DFT results

[DFT (r2SCAN)] Ir2AuZn4 (Cmmm): phonon-limited resistivity at 300 K = 7.1 μΩ cm
[DFT-PBEsol] ZrTi2Ru (P4/mmm): phonon-limited resistivity at 300 K = 22.7 μΩ cm
[DFT (r2SCAN)] AlGaRu₂ (P4/mmm), cell parameters taken from Co₂GaAl: phonon-limited resistivity at 300 K = 5.0 μΩ cm
[DFT-PBEsol] ScNiC2 (P4/nmm): phonon-limited resistivity at 300 K = 29.0 μΩ cm
[DFT-PBEsol] Al₃LiTi₂ (Cmmm): phonon-limited resistivity at 300 K = 17.3 μΩ cm
[DFT (r2SCAN)] PtRh2 (P-3m1), on the lattice of PtPd2: phonon-limited resistivity at 300 K = 10.4 μΩ cm
[DFT (r2SCAN)] Al₃CuNiPdY₃ (P6̄): phonon-limited resistivity at 300 K = 33.2 μΩ cm
[DFT (r2SCAN)] Al₅Co₄Ru (P4/mmm): phonon-limited resistivity at 300 K = 7.1 μΩ cm
[DFT-PBEsol] W3TiC4 (Amm2): phonon-limited resistivity at 300 K = 48.1 μΩ cm
[DFT-PBEsol] TiIr2Cu (I4/mmm): phonon-limited resistivity at 300 K = 21.6 μΩ cm
[DFT (r2SCAN)] BCoZn (P4/nmm): phonon-limited resistivity at 300 K = 15.0 μΩ cm
[DFT (r2SCAN)] TaRh2Zn (I4/mmm): phonon-limited resistivity at 300 K = 13.8 μΩ cm